First-principles data

PW91 gives ordered In0.5Al0.5P [P-4m2] (under biaxial strain of +1.6% in the (001) plane, other dimensions fixed) a lowest optical phonon at the zone centre (negative if imaginary) of 103.6 cm⁻¹.
SevenNet-l3i5 (machine-learned potential) predicts that SrHfCu10 [P6/mmm] has a lowest optical phonon at the zone centre (negative if imaginary) of 44.07 cm⁻¹.
MACE-MPA-0+D3(BJ) (machine-learned potential) predicts that K2NaNb3Se9 [P3m1] has a lowest optical phonon at the zone centre (negative if imaginary) of -58.38 cm⁻¹.
PET-MAD-S 1.6 (machine-learned potential) predicts that zinc-blende FeN [F-43m] (-1.2% biaxial strain in the (001) plane) has a lowest optical phonon at the zone centre (negative if imaginary) of 671.0 cm⁻¹.
r²SCAN gives KTlI2 [P-3m1] a lowest optical phonon at the zone centre (negative if imaginary) of 38.14 cm⁻¹.
MACE-MPA-0 (machine-learned potential) predicts that Ru2PdIrSi2 [P-6m2] has a lowest optical phonon at the zone centre (negative if imaginary) of -128.4 cm⁻¹.
MACE-MPA-0+D3(BJ) (machine-learned potential) predicts that AgCuCl2 [P3m1] has a lowest optical phonon at the zone centre (negative if imaginary) of 19.60 cm⁻¹.
PET-OMat-S+D3(BJ) (machine-learned potential) predicts that WZ indium monophosphide has a lowest optical phonon at the zone centre (negative if imaginary) of 49.64 cm⁻¹.
DFT-LDA predicts that 1T-stannic selenide [P-3m1] (+1% axial strain in the [1-100] direction) has a lowest optical phonon at the zone centre (negative if imaginary) of 129.8 cm⁻¹.
GGA-PBEsol gives ordered Zr0.5Ti0.5O2 [I-4m2] a lowest optical phonon at the zone centre (negative if imaginary) of -135.1 cm⁻¹, a mean electronic relative permittivity of 5.604, a long-wavelength refractive index (mean over directions) of 2.367 and a birefringence (extraordinary less ordinary index) of -0.154. Experimentally, Zr0.5Ti0.5O2 (Pbcn) has a refractive index of 2.2 (film, at 500 nm).
PET-OMat-S (machine-learned potential) gives Ti2Fe4SnC [P4/mmm] a lowest optical phonon at the zone centre (negative if imaginary) of -268.6 cm⁻¹.
Stillinger-Weber (force field) predicts that wurtzite zinc monosulfide has a lowest optical phonon at the zone centre (negative if imaginary) of 84.83 cm⁻¹.
GGA-PBEsol gives HfVN2 [P-6m2] (+1.2% (0001) biaxial strain) a lowest optical phonon at the zone centre (negative if imaginary) of 149.4 cm⁻¹.
GGA-PBEsol gives HfZrO4 [P-4m2] a lowest optical phonon at the zone centre (negative if imaginary) of 98.35 cm⁻¹ and a mean electronic relative permittivity of 5.365.
PET-OMat-S (machine-learned potential) predicts that MgCdCo2O4 [R3m] has a lowest optical phonon at the zone centre (negative if imaginary) of 52.52 cm⁻¹.
GGA-PBEsol gives Ge7C [P-43m] a lowest optical phonon at the zone centre (negative if imaginary) of 90.99 cm⁻¹.